Simulation summary

the gas-phase ligand exchange Rh(cod)Cp + Al(CH3)3 → Rh(CH3)(cod) + Al(CH3)2Cp, cod: 1,5-cyclooctadiene by ωB97M-V//ωB97X-D3(BJ) => Eckart-barrier tunneling enhancement factor at the highest saddle point at 100 °C 1, Eckart-barrier tunneling enhancement factor at the highest saddle point at 200 °C 1, Eckart-barrier tunneling enhancement factor at the highest saddle point at 300 °C 1, Eckart-barrier tunneling enhancement factor at the highest saddle point at 400 °C 1
the gas-phase oxidative addition IrH(CO)3 + H2 → IrH3(CO)3 by ωB97M-V//ωB97X-D3(BJ) => Eckart-barrier tunneling enhancement factor at the highest saddle point at 100 °C 1, Eckart-barrier tunneling enhancement factor at the highest saddle point at 200 °C 1, Eckart-barrier tunneling enhancement factor at the highest saddle point at 300 °C 1, Eckart-barrier tunneling enhancement factor at the highest saddle point at 400 °C 1
the gas-phase reaction Mo(MeCp)(CO)(NO) + Si(OH)(NH2)3 → MoH(OSi(NH2)3)(MeCp)(CO)(NO), second reactant: a molecular model of a silanol on nitride; surface modeled: silicon nitride by ωB97M-V//ωB97X-D3(BJ) => Eckart-barrier tunneling enhancement factor at the highest saddle point at 100 °C 1, Eckart-barrier tunneling enhancement factor at the highest saddle point at 200 °C 1, Eckart-barrier tunneling enhancement factor at the highest saddle point at 300 °C 1, Eckart-barrier tunneling enhancement factor at the highest saddle point at 400 °C 1
insertion reaction SiCl(CH3)3 + SiCl2 → CH3Si(CH3)2SiCl3 in the gas phase by ωB97M-V//ωB97X-D3(BJ) => Eckart-barrier tunneling enhancement factor at the highest saddle point at 100 °C 1, Eckart-barrier tunneling enhancement factor at the highest saddle point at 200 °C 1, Eckart-barrier tunneling enhancement factor at the highest saddle point at 300 °C 1, Eckart-barrier tunneling enhancement factor at the highest saddle point at 400 °C 1
the gas-phase reaction SiCl3(CH2CH2CH3) + cyclo[OSiH2OSiH2] → SiCl2(CH2CH2CH3)(OSiH2OSiH2Cl), second reactant: a molecular model of a siloxane ring of two Si; surface modeled: silica by ωB97M-V//ωB97X-D3(BJ) => Eckart-barrier tunneling enhancement factor at the highest saddle point at 100 °C 1, Eckart-barrier tunneling enhancement factor at the highest saddle point at 200 °C 1, Eckart-barrier tunneling enhancement factor at the highest saddle point at 300 °C 1, Eckart-barrier tunneling enhancement factor at the highest saddle point at 400 °C 1
gas-phase abstraction Ir(acac)(CO)2 + H → Ir(CH3C(O)CHC(CH2)O)(CO)2 + H2, acac: acetylacetonate by ωB97M-V//ωB97X-D3(BJ) => Eckart-barrier tunneling enhancement factor at the highest saddle point at 100 °C 4.7, Eckart-barrier tunneling enhancement factor at the highest saddle point at 200 °C 2.6, Eckart-barrier tunneling enhancement factor at the highest saddle point at 300 °C 1.9, Eckart-barrier tunneling enhancement factor at the highest saddle point at 400 °C 1.6
gas-phase ligand exchange Rh(C2H4)2Cp + AlCl3 → Rh(C2H4)2Cl + AlCpCl2 by ωB97M-V//ωB97X-D3(BJ) => Eckart-barrier tunneling enhancement factor at the highest saddle point at 100 °C 1, Eckart-barrier tunneling enhancement factor at the highest saddle point at 200 °C 1, Eckart-barrier tunneling enhancement factor at the highest saddle point at 300 °C 1, Eckart-barrier tunneling enhancement factor at the highest saddle point at 400 °C 1
gas-phase reaction Mo(CO)5 + SiF(OH)(OSiH3)2 → MoH(OSiF(OSiH3)2)(CO)5, second reactant: a molecular model of a silanol beside a fluoride; surface modeled: silica by ωB97M-V//ωB97X-D3(BJ) => Eckart-barrier tunneling enhancement factor at the highest saddle point at 100 °C 2.8, Eckart-barrier tunneling enhancement factor at the highest saddle point at 200 °C 1.9, Eckart-barrier tunneling enhancement factor at the highest saddle point at 300 °C 1.5, Eckart-barrier tunneling enhancement factor at the highest saddle point at 400 °C 1.3